First-principles data

Calculations on LiBa4O3 (space group R-3m) with r2SCAN meta-GGA yield a crystallographic density D<sub>x</sub> of 4.65 g/cm^3, an energy relative to competing phases of 117 meV atom⁻¹, a crystal binding energy relative to isolated atoms of 4.27 eV atom⁻¹ and a DOS at E<sub>F</sub> of 0.37 per eV per atom.